First-principles data

| Crystal | System | Functional | Remark | E_f(E_F = electrode Fermi level) vs. fcc Al and hcp Hf [eV] |
|---|---|---|---|---|
| aluminum on hafnium's site in a stack of monoclinic HfO2(001) sandwiched between TiN(111) electrodes | 7.5 Å from the electrode's outer plane at interface 2, in the monoclinic HfO2, at a site bonded to 7 O, 6.3×10¹³ per cm² | LAK | one site in one model; not checked against measurements | 1.68 |